First-principles data

Crystal  Space group  Case  Theory  Remark  Result
Ta2WAu  Ama2  -  DFT-r2SCAN  -  calculated density 18.03 g/cc; average nearest-neighbour interatomic distance 2.641 Å; cell length a 5.166 Å; lattice constant b 7.279 Å; length of lattice vector c 7.276 Å; average distance d_avg from W to the 14 nearest atoms 2.989 Å
LiCe2O3H  Immm  (100) surface, 5.2 Å film  BEEF-vdW  -  density of states N(E) averaged over approximately E_F ± 0.2 eV 1.277 states/eV per atom; spin polarization P close to the Fermi level 92.06 %; largest single-site spin moment (m_max) 1.019 μB
Al3 Mn1 Sc4  P4/mmm  -  DFT-r2SCAN  -  density of states N(E) averaged over approximately E_F ± 0.4 eV 0.599 states/eV per atom; spin polarization P close to the Fermi level -23.87 %; largest single-site spin moment (m_max) 3.721 μB
Ru3 Ta4 W1  I4/mmm  -  DFT (LDA)  -  density of states N(E) averaged over approximately E_F ± 0.4 eV 0.888 states/eV per atom
In1 Ni5 Sn2  Cmmm  -  DFT-HSE06  -  density of states N(E) averaged over approximately E_F ± 0.4 eV 0.396 states/eV per atom; ΔE_mix vs. Cmmm Ni₅In₃ and Cmmm Ni₅Sn₃ -1.549 meV/atom
Cs2 Pb1 S4 Zn2  C2/m  -  DSH  -  computed maximum gap around the Fermi energy 2.851 eV; computed E_LUMO − E_HOMO 2.851 eV
SrCu2O3  Cmmm  Hf substituting for Sr, 1 in 6  r2SCAN+rVV10  doubtful: it includes the strain energy of another functional's geometry  energy of substitution -1.13 eV
Co2 Fe3 Ni7  C2  (001)-oriented surface, 6.0 Å slab  DFT-PBEsol  doubtful  spin polarization P close to the Fermi level -60.98 %
fluorite-type platinum dialuminide  Fm3̄m  silver atom occupying an aluminum lattice site, substituted fraction x = 1/16  DFT-r2SCAN  -  density of states N(E) averaged over approximately E_F ± 0.4 eV 0.375 states/eV per atom
Al4 Ga4 N7 P1  Pm  -  DFT-HSE06  -  computed maximum gap around the Fermi energy 0.761 eV; computed E_LUMO − E_HOMO 0.761 eV
C4 Co1 Hg1 N4 S4  I4̄  boron atom occupying a carbon lattice site, B doping level: 12.5%  DFT-PBEsol  -  M_tot per cell 7 μB; largest single-site spin moment (m_max) 2.441 μB
Cu3VS2Te2  Cmm2  -  DFT (LDA)  -  computed maximum gap around the Fermi energy 0.496 eV; computed E_LUMO − E_HOMO 0.496 eV